{"compound": "aqueous [Zn(C6H4O2)(H2O)4]", "system": "octahedral, singlet, ligand bound by 2 phenolic O; ligand, in any protonation state: catecholate", "method": "ωB97M-V/SMD//B3LYP-D4 with no outer waters", "IAO net charge q(Zn) [e]": 1.55, "intrinsic atomic orbital charge on the catecholate ligand [e]": -1.77, "mean IAO partial charge on the H₂O ligands [e]": 0.05, "IAO partial charge of the most positively charged hydrogen atom [e]": 0.431}
{"compound": "aqueous [Zn(C2H3N)(H2O)5]²⁺", "system": "octahedral, singlet, ligand bound by 1 N; ligand, in any protonation state: acetonitrile", "method": "ωB97M-V/SMD//B3LYP-D4 with no outer waters", "IAO net charge q(Zn) [e]": 1.57, "intrinsic atomic orbital charge on the acetonitrile ligand [e]": 0.09, "mean IAO partial charge on the H₂O ligands [e]": 0.07, "IAO partial charge of the most positively charged hydrogen atom [e]": 0.436}
{"compound": "[ZnF2(OH)(H2O)]- in aqueous media", "system": "singlet tetrahedral complex", "method": "ωB97M-V/SMD//B3LYP-D4 with no outer waters", "IAO net charge q(Zn) [e]": 1.57, "mean IAO charge of the coordinated fluorine atoms [e]": -0.89, "partial charge on the hydroxide ligand from intrinsic atomic orbital analysis [e]": -0.84, "IAO charge on the water ligand [e]": 0.06, "IAO partial charge of the most positively charged hydrogen atom [e]": 0.433}
{"compound": "Zn(C3H10N2)(H2O)4²⁺ (aq)", "system": "octahedral, singlet, ligand bound by 2 amine N; ligand, in any protonation state: 1,3-diaminopropane", "method": "ωB97M-V/SMD//B3LYP-D4 with no outer waters", "IAO net charge q(Zn) [e]": 1.54, "intrinsic atomic orbital charge on the 1,3-diaminopropane ligand [e]": 0.22, "mean IAO partial charge on the H₂O ligands [e]": 0.06, "IAO partial charge of the most positively charged hydrogen atom [e]": 0.431}